Calculated properties

amorphous Al$_2$O$_3$ film on a β-Ga$_2$O$_3$($\bar{2}$01) substrate, O atom (bonded to 4 Ga at 1.85 to 2.17 Å; 5.0 Å from the defect's centre; 3.4 Å into the β-Ga2O3 from the interface) at an O vacancy (charge 0; 3.1 Å into the β-Ga2O3 from the interface) in a stack by r²SCAN ΔSCF on HSE06 geometries (remark: atoms' shifts narrowly missed their lab check; one small model of the interface; the glass has partly ordered) → O 1s CLS vs. the same atom with the defect absent 0.02 eV
monoclinic ZrO2 (P21/c), Se on O's site, charge +3, spin 1/2, on the O site with 3 Zr at a mean 2.09 Å, about C1 symmetry, nucleus: O with 1 Se at 1.90 Å and 3 Zr at 2.23 to 2.26 Å, 1.9 Å from the atom with the most spin by r²SCAN on HSE06 geometries (remark: this charge is never the stable one) → electric quadrupole interaction constant eQV_zz/h of O-17 -6.30 MHz, N↑ − N↓ in the atom's Voronoi cell 0.086 electrons
bare anatase TiO2(101), recoil ejection of O from the surface, 9.947 eV O recoil perpendicular to and away from the surface, outermost site, 2 O–Ti surface bonds, cell area 1.16 nm², 0 K, one run by r²SCAN molecular dynamics → peak retarding force on the recoiling oxygen atom 6.24 eV/Å, outward normal displacement of O at peak force 0.71 Å, θ$_{exit}$ (from the surface normal, as the O comes clear) 41 °, lateral kinetic energy of the O atom as it clears the surface 0.39 eV, total kinetic energy of the slab atoms at the moment the O comes clear 0.77 eV, maximum slab-atom displacement d$_{max}$ as the O clears the surface 0.74 Å
a-Ga-Zn-O (cation ratio Ga:Zn = 5:1), O atom (bonded to 3 Ga; 3.79 Å from the defect) at interstitial H (charge +1; as a hydroxyl; nearest metals Ga at 2.4 Å, Ga at 2.4 Å, Ga at 2.6 Å, Zn at 2.7 Å and Zn at 3.1 Å) by r²SCAN (remark: such values missed their lab check; a learned potential made the glass) → ¹⁷O C_Q 4.26 MHz, quadrupole asymmetry parameter η 0.88
amorphous InGaZnO4 (cooled at 270 K/ps), O atom (neighbours Zn at 1.93 Å (which has 4 O), Zn at 2.09 Å (4 O), In at 2.18 Å (4 O), In at 2.23 Å (6 O); 3.15 Å from the defect) at an O vacancy (charge 0; the missing O was bonded to 2 In and 1 Ga; nearest metals In at 1.7 Å, In at 1.8 Å, Ga at 2.4 Å, Ga at 3.5 Å and In at 3.7 Å) by r²SCAN with a full core hole (remark: such values missed their lab check; a learned potential made the glass; includes a lasting rearrangement of the glass) → oxygen K-edge absorption threshold shift ΔE relative to the same atom in the absence of the defect -0.05 eV, O K-edge XANES centroid shift (same atom, with defect minus without) 0.28 eV
a-InGaZnO (In:Ga:Zn = 2:1:1), O atom (bonded to 2 In and 1 Ga; 3.47 Å from the defect) at an O vacancy with one H 2.1 Å away (charge -1; as H on metal; the missing O was bonded to 2 In and 1 Ga; the metals nearest to the vacant site are Ga at 1.5 Å, In at 1.7 Å, In at 2.3 Å, Ga at 3.8 Å and In at 3.9 Å) by HSE06 on r²SCAN geometries (remark: such values missed their lab check; a learned potential made the glass; metals trap two of the electrons, and in HSE06 such forms are almost never as stable as charge +1) → ¹⁷O C_Q 5.59 MHz
nonpolar Pbcn phase of HfO$_2$ with 3.12% cation-site Al and 1.56% anion-site H substitution, zero external stress, random alloy modelled by one Hf$_{31}$AlO$_{63}$H SQS by r²SCAN+rVV10 (remark: not checked against measurements) → short lattice constant of the pseudocubic cell 4.897 Å, intermediate pseudocubic lattice parameter 5.186 Å, longest pseudocubic lattice constant 5.695 Å
CCCHC(CF)O* → CCCHC(C)O* + F*, Al/Cu-terminated θ-CuAl$_2$(101) by rev-vdW-DF2 (remark: the surface itself rearranges) → stretched C-F bond length in the TS geometry (bond breaking) 1.71 Å, magnitude of the TS imaginary frequency with the slab atoms held fixed 282 cm-1, q$_{Bader}$(ads) at the TS -4.63 e, zero-point energy correction to the forward activation energy -0.06 eV